amorphous InGaZnO<sub>4</sub> (a-InGaZnO<sub>4</sub>), O atom (bonded to 2 In and 1 Ga; 3.40 Å from the defect) at an O vacancy holding one H (charge +1; as H on metal; the missing O was bonded to 1 In and 2 Ga; nearest metals Ga at 1.9 Å, Ga at 2.1 Å, In at 2.3 Å, Zn at 2.8 Å and Zn at 3.1 Å) | LAK on r2SCAN geometries (remark: such values missed their lab check; a learned potential made the glass; includes a lasting rearrangement of the glass) | C_Q(¹⁷O) 3.97 MHz